(110) Ta₂Ir₂AlSb surface [I4̄2d, no. 122], 6.4 Å film by GGA-PBEsol → vacuum work function 4.4 eV
LaSi2TaO8 [I-4], neutral Si interstitial, 24-atom cell by r²SCAN → M_tot per cell 0.000 μB